formula  case  functional  remark  ¹¹⁵In nuclear quadrupole coupling constant (C_Q) [MHz]  asymmetry parameter η of the electric field gradient tensor
InGaZnO4 (amorphous, low density, 4.75 g/cm³)  In atom (neighbours O at 2.12, 2.15, 2.19 and 2.21 Å; H at 1.80 Å; nearest metal Ga at 3.31 Å; 1.8 Å from the defect) at an O vacancy holding one H (charge +1; as H on metal; the missing O was bonded to 1 In and 2 Ga; nearest metals In at 2.0 Å, Ga at 2.7 Å, Ga at 2.9 Å, Zn at 3.2 Å and Zn at 3.3 Å)  LAK on r2SCAN geometries  such values missed their lab check, which had only other elements; a learned potential made the glass; includes a lasting rearrangement of the glass  283  0.84